1. solid Mn(C2H12B2N)2 (C2H12B2N has SMILES [BH3-][N+]([BH3-])(C)C), molecular crystal, space group I-42d, 4 formula units per primitive cell: rev-vdW-DF2 (remark: this method missed its lab check on differences between like compounds) ZPE correction to the sublimation energy -2.2 kJ mol⁻¹
2. solid Os(cod)(C7H7F) (C7H7F has SMILES Cc1ccc(F)cc1), molecular crystal (hypothetical), prototype: Ru analogue, space group: P21/c, f.u. per primitive cell: 4, disorder: approximated by an ordered model: rev-vdW-DF2 (remark: this method missed its lab check on differences between like compounds) ZPE correction to the sublimation energy -3.3 kJ mol⁻¹
3. solid Ba(C5Me5)2(thf)2, molecular crystal, space group C2/c, Z = 4 in the primitive cell: rev-vdW-DF2 (remark: this method missed its lab check on differences between like compounds) ZPE correction to the sublimation energy -5.9 kJ mol⁻¹
4. sublimation Sn3(Me)6S3(s) → Sn3(Me)6S3(g), molecular crystal, space group P21/c, Z = 8 in the primitive cell: rev-vdW-DF2 (remark: this method missed its lab check on differences between like compounds) ZPE correction to the sublimation energy -3.8 kJ mol⁻¹